Simulation summary

Cl6 Cs1 Pb1 Pu1 in P1
functional: r2SCAN+rVV10
nearest neighbours (Pu–Cl): 2.70 Å
nearest neighbours (Pb–Cl): 2.82 Å
nearest neighbours (Cs–Cl): 3.35 Å

CaCu2GeSi in I4mm
functional: r²SCAN
nearest neighbours (Cu–Si): 2.37 Å
nearest neighbours (Ge–Si): 2.43 Å
nearest neighbours (Ca–Ge): 3.11 Å

Br5 Li1 Mn1 Rb2 in Cmc2_1
functional: r2SCAN+U+rVV10
nearest neighbours (Li–Br): 2.42 Å
nearest neighbours (Mn–Br): 2.60 Å
nearest neighbours (Rb–Br): 3.31 Å

Co1 O6 Sc2 Sn1 in R3
functional: r2SCAN+U
nearest neighbours (Sn–O): 2.03 Å
nearest neighbours (Sc–O): 2.05 Å
nearest neighbours (Co–O): 2.07 Å

Cl3 In1 Mg1 in Pnma
functional: r2SCAN+rVV10
nearest neighbours (Mg–Cl): 2.43 Å
nearest neighbours (In–Cl): 3.05 Å

La1 Pd2 Pt1 in P4/mmm
functional: r²SCAN
nearest neighbours (La–Pd): 2.97 Å
nearest neighbours (Pd–Pt): 2.97 Å

Au1 Ba1 Pt1 Sn2 in P4/nmm
functional: r²SCAN
nearest neighbours (Pt–Sn): 2.69 Å
nearest neighbours (Au–Sn): 2.82 Å
nearest neighbours (Ba–Au): 3.60 Å

Ce1 F1 H2 O2 in P2_1/m
functional: r2SCAN+U
nearest neighbours (O–H): 0.96 Å
nearest neighbours (Ce–F): 2.48 Å

Fr2Ga2Sb2O7 in P-3m1
functional: r²SCAN
nearest neighbours (Ga–O): 1.78 Å
nearest neighbours (Sb–O): 1.96 Å
nearest neighbours (Fr–O): 3.18 Å

Co1 Ga3 Ni1 in P2/m
functional: r²SCAN
nearest neighbours (Co–Ga): 2.40 Å
nearest neighbours (Ni–Ga): 2.40 Å

Bi6 Se10 Sn1 in R-3m
functional: r2SCAN+rVV10
nearest neighbours (Bi–Se): 2.85 Å
nearest neighbours (Sn–Se): 2.97 Å

F8 Hg1 K3 Rb3 in R-3m
functional: r²SCAN
nearest neighbours (Hg–F): 2.33 Å
nearest neighbours (K–F): 2.66 Å
nearest neighbours (Rb–F): 2.77 Å

Hf1 La1 Pd2 in P4/mmm
functional: r²SCAN
nearest neighbours (Hf–Pd): 2.79 Å
nearest neighbours (La–Pd): 3.30 Å

Ag1 Br2 Cs2 F2 in Cmce
functional: r2SCAN+rVV10
nearest neighbours (Ag–F): 2.11 Å
nearest neighbours (Ag–Br): 2.60 Å
nearest neighbours (Cs–F): 3.12 Å

O12 Sr3 Ti5 in C2/c
functional: r2SCAN+U
nearest neighbours (Ti–O): 1.82 Å
nearest neighbours (Sr–O): 2.51 Å

As4 Na8 V1 in Fd-3m
functional: r²SCAN
nearest neighbours (V–As): 2.45 Å
nearest neighbours (Na–V): 2.96 Å
nearest neighbours (Na–As): 3.00 Å

La1 Zr1 in Pbcm
functional: r²SCAN
nearest neighbours (Zr–Zr): 3.14 Å
nearest neighbours (La–Zr): 3.24 Å

Nb2IrZn in Pmmm
functional: r²SCAN
nearest neighbours (Nb–Nb): 2.69 Å
nearest neighbours (Ir–Zn): 2.76 Å

(NH4)(N3O4) in P21/c
functional: r2SCAN+rVV10
nearest neighbours (N–H): 1.02 Å
nearest neighbours (N–O): 1.22 Å
nearest neighbours (N–N): 1.36 Å

O6 Sr3 Tl2 in Pbam
functional: r²SCAN
nearest neighbours (Tl–O): 2.07 Å
nearest neighbours (Sr–O): 2.47 Å

RbInAs2O7 in P-1
functional: r²SCAN
nearest neighbours (As–O): 1.66 Å
nearest neighbours (In–O): 2.11 Å
nearest neighbours (Rb–O): 2.81 Å

CsOH·3H2O in P2_1/c
functional: r2SCAN+rVV10
nearest neighbours (O–H): 0.98 Å
nearest neighbours (Cs–O): 3.05 Å

Sc4AgGa3 in P4/mmm
functional: r²SCAN
nearest neighbours (Sc–Ga): 2.90 Å
nearest neighbours (Sc–Ag): 2.93 Å

SrCaNi4 in F-43m
functional: r²SCAN
nearest neighbours (Ni–Ni): 2.54 Å
nearest neighbours (Ca–Ni): 3.00 Å
nearest neighbours (Sr–Ni): 3.00 Å